HOCl-induced oxidation in water of the Ge–Si linkage in a Ge(SiH<sub>3</sub>)(OH)<sub>2</sub>–SiH<sub>3</sub> cluster representing SiGe, alternative path (not the lowest found) via multi-step oxidation, 3 extra explicit waters, 1 M etchant by LC-ωPBE-D3(BJ)/SMD//B3LYP-D4 (remark: this method missed its lab check; ωB97M-V's barriers for Ge and SiGe are far above those from measured etch rates) => ΔG‡ at 25 °C (maximum rise in G from the reactants or any prior minimum) 82.7 kJ mol⁻¹
Si–O bond cleavage in SiH(OH)<sub>2</sub>–OSiH<sub>3</sub> (HSQ cluster model) by H<sub>3</sub>PO<sub>4</sub> in aqueous solution, explicit solvation by 3 further H2O, 1 mol/L etchant, second pathway other than the lowest identified, proceeding associatively by LC-ωPBE-D3(BJ)/SMD//B3LYP-D4 (remark: this method missed its lab check) => ΔG‡ at 25 °C (maximum rise in G from the reactants or any prior minimum) 71.1 kJ mol⁻¹
GeH<sub>2</sub>F-GeH<sub>3</sub> + H<sub>2</sub>O<sub>2</sub> reaction in water (Ge–Ge bond oxidation, Ge cluster model), extra explicit H2O: 3, etchant: 1 mol/L, reaction type: multistep oxidation by PBE0-D3(BJ)/SMD//B3LYP-D4 (remark: this method missed its lab check; ωB97M-V's barriers for Ge and SiGe are far above those from measured etch rates) => ΔG‡ at 25 °C (maximum rise in G from the reactants or any prior minimum) 117.4 kJ mol⁻¹, common logarithm of the transition-state theory (TST) rate per bond per second in 1 molar etchant at 25 °C -7.8
Ge-H bond breaking in GeF<sub>3</sub>-H (etchant: HF, solvent: water), 3 additional explicit waters, etchant concentration 1 mol/L, associative mechanism, alternative to the lowest-energy path located by DLPNO-CCSD(T)/CBS//B3LYP-D4 plus ωB97M-V/SMD solvation (remark: this method missed its lab check; rough, as a constrained structure stands in for a saddle; ωB97M-V's barriers for Ge and SiGe are far above those from measured etch rates) => ΔG‡ at 25 °C (maximum rise in G from the reactants or any prior minimum) 117.4 kJ mol⁻¹
the aqueous cleavage of the Si-N bond of Si(OH)3-NHSiH3 (a cluster model of silicon nitride) by NH3, 3 further explicit waters, etchant at 1 mol/L, associative path by ωB97M-V/C-PCM//B3LYP-D4 (remark: this method missed its lab check; ωB97M-V's Si-N barriers are far below those from measured etch rates) => ΔG‡ at 25 °C (maximum rise in G from the reactants or any prior minimum) 86.3 kJ mol⁻¹, common logarithm of the transition-state theory (TST) rate per bond per second in 1 molar etchant at 25 °C -2.3
the aqueous cleavage of the Si-H bond of Si(SiH3)(OH)2-H (a cluster model of silicon) by OH⁻, 3 further explicit waters, etchant at 1 mol/L, an alternative to the lowest path found, associative path by LC-ωPBE-D3(BJ)/SMD//B3LYP-D4 (remark: this method missed its lab check) => ΔG‡ at 25 °C (maximum rise in G from the reactants or any prior minimum) 45.5 kJ mol⁻¹
the aqueous cleavage of the Si-O bond of Si(NH2)3-OSiH3 (a cluster model of silicon oxynitride) by F⁻, 3 further explicit waters, etchant at 1 mol/L, associative path by LC-ωPBE-D3(BJ)/SMD//B3LYP-D4 (remark: this method missed its lab check) => ΔG‡ at 25 °C (maximum rise in G from the reactants or any prior minimum) 77.6 kJ mol⁻¹, common logarithm of the transition-state theory (TST) rate per bond per second in 1 molar etchant at 25 °C -0.8
wet-etch step in which liquid water breaks the Si-H bond of the silicon model cluster SiH(SiH<sub>3</sub>)<sub>2</sub>-H, in neat water with 4 additional explicit waters, associative route by ωB97M-V/C-PCM//B3LYP-D4 (remark: this method missed its lab check) => ΔG‡ at 25 °C (maximum rise in G from the reactants or any prior minimum) 136.2 kJ mol⁻¹, lg(k/s⁻¹) per bond from Eyring theory in pure H2O at 25 °C -11.1
the aqueous cleavage of the Si-N bond of SiH(OH)2-NHSiH3 (a cluster model of silicon nitride) by water, 3 further explicit waters, in pure water, direct path with no adduct by r2SCAN-D4/SMD//B3LYP-D4 (remark: this method missed its lab check; ωB97M-V's Si-N barriers are far below those from measured etch rates) => ΔG‡ at 25 °C (maximum rise in G from the reactants or any prior minimum) 70.7 kJ mol⁻¹, lg(k/s⁻¹) per bond from Eyring theory in pure H2O at 25 °C 0.4
aqueous cleavage of the Si-O bond of Si(CH3)3-OSi(OH)3 (a cluster model of a silylated oxide or low-k film) by F⁻, 3 extra explicit H2O, [etchant] = 1 M, associative pathway by ωB97M-V/SMD//B3LYP-D4 (remark: this method missed its lab check) => ΔG‡ at 25 °C (maximum rise in G from the reactants or any prior minimum) 87.5 kJ mol⁻¹, common logarithm of the transition-state theory (TST) rate per bond per second in 1 molar etchant at 25 °C -2.5, Eyring log(k<sub>2</sub>/M⁻¹ s⁻¹) per bond at 25 °C and infinite dilution -2.5
the aqueous cleavage of the Si-N bond of Si(NH2)3-N(CH3)2 (a cluster model of SiCN) by F⁻, 3 further explicit waters, etchant at 1 mol/L, associative path by ωB97M-V/C-PCM//B3LYP-D4 (remark: this method missed its lab check; ωB97M-V's Si-N barriers are far below those from measured etch rates) => ΔG‡ at 25 °C (maximum rise in G from the reactants or any prior minimum) 76.8 kJ mol⁻¹, common logarithm of the transition-state theory (TST) rate per bond per second in 1 molar etchant at 25 °C -0.7
Si–N bond cleavage by F⁻ in the silicon nitride cluster model Si(NH<sub>2</sub>)<sub>2</sub>F-NH<sub>2</sub> in aqueous solution, 3 extra explicit H2O, [etchant] = 1 M, associative pathway by LC-ωPBE-D3(BJ)/SMD//B3LYP-D4 (remark: this method missed its lab check; ωB97M-V's Si-N barriers are far below those from measured etch rates) => ΔG‡ at 25 °C (maximum rise in G from the reactants or any prior minimum) 87.0 kJ mol⁻¹, common logarithm of the transition-state theory (TST) rate per bond per second in 1 molar etchant at 25 °C -2.4
reaction SiH<sub>3</sub>-OH + F⁻ (Si–O cleavage, aq), 3 extra explicit H2O, [etchant] = 1 M, associative pathway by ωB97M-V/SMD//B3LYP-D4 (remark: this method missed its lab check; rough, as its top isn't a saddle) => ΔG‡ at 25 °C (maximum rise in G from the reactants or any prior minimum) 82.8 kJ mol⁻¹, common logarithm of the transition-state theory (TST) rate per bond per second in 1 molar etchant at 25 °C -1.7, Eyring log(k<sub>2</sub>/M⁻¹ s⁻¹) per bond at 25 °C and infinite dilution -1.7
breaking of the Sn-O bond in a cluster model of SnO<sub>2</sub>, Sn(OH)<sub>3</sub>-OSn(OH)<sub>3</sub>, by aqueous H<sub>2</sub>O<sub>2</sub> along a pathway that preserves the latter's O-O bond, extra explicit waters: 3, etchant: 1 M, path: new group binds to the metal first by r2SCAN-D4/SMD//B3LYP-D4 (remark: this method missed its lab check; the metal has fewer neighbors than in many solids, so may react far more easily than its film; the metal may hold too few waters; ωB97M-V's barriers on metals are below measured ones; forms with a further bridge, which can be much lower, were left out) => ΔG‡ at 25 °C (maximum rise in G from the reactants or any prior minimum) 48.9 kJ mol⁻¹, common logarithm of the transition-state theory (TST) rate per bond per second in 1 molar etchant at 25 °C 4.2
acid hydrolysis of the Si–N bond in the silicon nitride cluster model SiF<sub>3</sub>-N(SiH<sub>3</sub>)<sub>2</sub> by H<sub>3</sub>O⁺ in aqueous solution, 3 extra explicit H2O, [etchant] = 1 M, associative pathway by ωB97M-V/SMD//B3LYP-D4 (remark: this method missed its lab check; ωB97M-V's Si-N barriers are far below those from measured etch rates) => ΔG‡ at 25 °C (maximum rise in G from the reactants or any prior minimum) 70.7 kJ mol⁻¹, common logarithm of the transition-state theory (TST) rate per bond per second in 1 molar etchant at 25 °C 0.4, Eyring log(k<sub>2</sub>/M⁻¹ s⁻¹) per bond at 25 °C and infinite dilution 0.4
reaction of H<sub>3</sub>O⁺(aq) with the GeO<sub>2</sub> model cluster Ge(OH)F<sub>2</sub>-OGe(OH)<sub>3</sub> that hydrolyzes the Ge–O bond, 3 extra explicit H2O, [etchant] = 1 M, associative pathway by ωB97M-V/SMD//B3LYP-D4 (remark: this method missed its lab check; probably too high, as the hydronium must stay beside the bond) => ΔG‡ at 25 °C (maximum rise in G from the reactants or any prior minimum) 52.4 kJ mol⁻¹, common logarithm of the transition-state theory (TST) rate per bond per second in 1 molar etchant at 25 °C 3.6, Eyring log(k<sub>2</sub>/M⁻¹ s⁻¹) per bond at 25 °C and infinite dilution 3.6
the aqueous cleavage of the Ta-N bond of TaO(OH)2-NHTaO(OH)2 (a cluster model of the oxidised surface of a nitride of Ta) by H2O2 (keeping its O-O bond), 3 further explicit waters, etchant at 1 mol/L, a path on which the metal first binds the new group by LC-ωPBE-D3(BJ)/SMD//B3LYP-D4 (remark: this method missed its lab check; rough, as its top isn't a saddle; the metal has fewer neighbors than in many solids, so may react far more easily than its film; the metal may hold too few waters; ωB97M-V's barriers on metals are below measured ones; forms with a further bridge, which can be much lower, were left out) => ΔG‡ at 25 °C (maximum rise in G from the reactants or any prior minimum) 33.0 kJ mol⁻¹, common logarithm of the transition-state theory (TST) rate per bond per second in 1 molar etchant at 25 °C 7.0
Si–Si bond oxidation by H<sub>2</sub>O<sub>2</sub> in water (SiH<sub>2</sub>(OH)-Si(SiH<sub>3</sub>)(GeH<sub>3</sub>)<sub>2</sub> cluster model of SiGe), alternative path (not the lowest found) via multi-step oxidation, 3 extra explicit waters, 1 M etchant by ωB97M-V/C-PCM//B3LYP-D4 (remark: this method missed its lab check) => ΔG‡ at 25 °C (maximum rise in G from the reactants or any prior minimum) 90.6 kJ mol⁻¹
reaction of Si(NHSiH<sub>3</sub>)(NH<sub>2</sub>)<sub>2</sub>-NH<sub>2</sub> (SiN cluster model) with liquid water to break the Si-N bond, in neat water with 3 additional explicit waters, associative route by ωB97M-V/SMD//B3LYP-D4 (remark: this method missed its lab check; ωB97M-V's Si-N barriers are far below those from measured etch rates) => ΔG‡ at 25 °C (maximum rise in G from the reactants or any prior minimum) 78.0 kJ mol⁻¹, lg(k/s⁻¹) per bond from Eyring theory in pure H2O at 25 °C -0.9
Ge-Ge bond oxidation by HO<sub>2</sub>⁻ in water (Ge cluster model Ge(GeH<sub>3</sub>)<sub>2</sub>F-GeH<sub>3</sub>), extra explicit H2O: 3, etchant: 1 mol/L, reaction type: multistep oxidation by PBE0-D3(BJ)/SMD//B3LYP-D4 (remark: this method missed its lab check; ωB97M-V's barriers for Ge and SiGe are far above those from measured etch rates) => ΔG‡ at 25 °C (maximum rise in G from the reactants or any prior minimum) 64.8 kJ mol⁻¹, common logarithm of the transition-state theory (TST) rate per bond per second in 1 molar etchant at 25 °C 1.4
breaking of the Si–N bond of Si(OH)<sub>2</sub>-NH by a water molecule with the aid of H<sub>3</sub>PO<sub>4</sub> in aqueous medium (silicon nitride modeled as the ring cluster Si(OH)<sub>2</sub>NH(SiH<sub>2</sub>NH)<sub>2</sub>), 3 additional explicit waters, etchant concentration 1 mol/L, associative mechanism, alternative to the lowest-energy path located by r2SCAN-D4/SMD//B3LYP-D4 (remark: this method missed its lab check; ωB97M-V's Si-N barriers are far below those from measured etch rates) => ΔG‡ at 25 °C (maximum rise in G from the reactants or any prior minimum) 40.7 kJ mol⁻¹
aqueous oxidation of the Ge-Ge bond of Ge(GeH3)(SiH3)(OH)-GeH3 (a cluster model of SiGe) by HO2⁻, oxidation by a one-step mechanism, 1 mol dm⁻³ etchant, 3 explicit water molecules added by PBE0-D3(BJ)/SMD//B3LYP-D4 (remark: this method missed its lab check; ωB97M-V's barriers for Ge and SiGe are far above those from measured etch rates) => ΔG‡ at 25 °C (maximum rise in G from the reactants or any prior minimum) 71.0 kJ mol⁻¹, common logarithm of the transition-state theory (TST) rate per bond per second in 1 molar etchant at 25 °C 0.4
oxidative reaction between the ClO⁻ ion and the Si–H bond of SiH(SiH<sub>3</sub>)<sub>2</sub>–H (a molecular model of silicon) in aqueous medium, etchant conc. 1 M, 3 added explicit waters, alternate to the lowest path located, single-step oxidation mechanism by ωB97M-V/C-PCM//B3LYP-D4 (remark: this method missed its lab check) => ΔG‡ at 25 °C (maximum rise in G from the reactants or any prior minimum) 94.1 kJ mol⁻¹
H<sub>3</sub>PO<sub>4</sub>-mediated Si–O bond hydrolysis in Si(OH)<sub>3</sub>–OSiF<sub>3</sub> (SiO<sub>2</sub> cluster model) in water, 3 extra explicit H2O, [etchant] = 1 M, associative pathway by PBE0-D3(BJ)/SMD//B3LYP-D4 (remark: this method missed its lab check) => ΔG‡ at 25 °C (maximum rise in G from the reactants or any prior minimum) 76.4 kJ mol⁻¹, common logarithm of the transition-state theory (TST) rate per bond per second in 1 molar etchant at 25 °C -0.6